## Sr2BN2Br [R-3m], neutral N vacancy, 24-atom cell, from the pure elements
DFT-PBE results
remark: doubtful: it includes the strain energy of another functional's geometry
formation energy: 4.0 eV